Computed values

rhombohedral NiCu$_2$Al$_2$ (space group R3m, #160), Ga on the Al site (GaAl) (next to 6 Al and 6 Cu), 1/14 substitution / DFT (PBEsol) / density of states N(E) averaged over approximately E$_F$ ± 0.4 eV 0.495 states/eV per atom
tetragonal TiIrNi$_2$Ge$_2$ (space group P4mm, #99) / r²SCAN+rVV10 / density of states N(E) averaged over approximately E$_F$ ± 0.4 eV 0.892 states/eV per atom
rhombohedral CdAlSbS (space group R3m, #160), (11$\bar{2}$0) face, 10.6 Å thin film / DFT (PBEsol) / calculated E$_{gap}$ 1.1 eV
Zr5In3 (space group Fmmm), (110) surface, 10.2 Å film / DFT (r2SCAN) / specific surface energy 1.4 J/m²
rhombohedral CsTlBr$_2$ (space group R$\bar{3}$m, #166), neutral Tl self-interstitial (Tl$_{\mathrm{i}}$), 28-atom supercell, referenced to the pure elements / TM (remark: doubtful: it includes the strain energy of another functional's geometry) / formation energy 1.5 eV
tetragonal BaYIn$_2$ (space group P4/mmm, #123) / PET-OMat-S (machine-learned potential) / frequency of the lowest Γ-point optical mode (negative values denote imaginary frequencies) 62.79 cm-1
hexagonal MgCo$_6$AsP$_3$ (space group P$\bar{6}$m2, #187), Ir on the Co site (IrCo) (4-fold site), 1/18 substitution / MACE-MPA-0 (machine-learned potential) / substitution energy 0.5 eV
tetragonal SrNi$_2$Si$_2$N (space group I4/mmm, #139) / DFT (PBEsol) / density of states N(E) averaged over approximately E$_F$ ± 0.4 eV 0.349 states/eV per atom